We ran r2SCAN+rVV10 on R-3m GeSb2Te4(0001) on I41/amd CaCrO4(100) and found that its interfacial work of separation is 0.31 J m-2, its minimum interfacial distance is 3.07 angstrom and its interface dipole potential step ΔV is -0.67 eV.

We ran r2SCAN+rVV10 with HSE06 band edges on 1L GeS supported on Mo (110) (remark: the sheet didn't stay whole; this method failed a lab check: a barrier's change between two contacts, against spectra) and found that its E_c − E_F at the interface is 1.034 eV and its E_F − E_v at the interface is 1.366 eV.

We ran r2SCAN+rVV10 with HSE06 band edges on the Sb₂Te (0001)/CaGeN₂ (110) contact (remark: this method failed a lab check: a barrier's change between two metals on one substrate) and found that its E_c − E_F at the interface is 2.17 eV and its E_F − E_v at the interface is 1.84 eV.

We ran r2SCAN+rVV10 with dielectric-dependent hybrid r2SCAN band edges on the CuInSe₂ (110)/CuGaSe₂ (110) interface (remark: this method missed its lab check) and found that its conduction-band edge of CuInSe₂ above that of CuGaSe₂ is -0.55 eV.

We ran r2SCAN+rVV10 on cubic La₂O₃ (110) on a MgAl₂O₄ (110) substrate and found that its interfacial work of separation is 1.36 J m-2, its minimum interfacial distance is 1.79 angstrom and its interface dipole potential step ΔV is -1.74 eV.

We ran r2SCAN meta-GGA on ZnSe (001) covered by ScPd₃ and found that its specific interface energy γ_i is 0.19 J m-2.

We ran r2SCAN+rVV10 with HSE06 band edges on the BaB₂O₄ (112̄0)/monoclinic Ga₂O₃ (100) interface and found that its valence-band edge of BaB₂O₄ above that of Ga₂O₃ is 0.32 eV and its conduction-band edge of BaB₂O₄ above that of Ga₂O₃ is 2.87 eV.

We ran HSE06 hybrid DFT on NiSi₂(001) contact to Si(001) with indium substituted for silicon at the interface (1.69×10¹⁴ per cm²) (remark: an idealized interface; the same calculation in r2SCAN failed its lab check) and found that its impurity energy at the interface relative to the Si interior is -1.04 eV, its ΔE_seg (NiSi₂ bulk → interface) is -0.23 eV, its partitioning energy (bulk NiSi₂ minus bulk Si) is -0.81 eV and its Δφ_Bn, doped minus clean interface is -0.05 eV.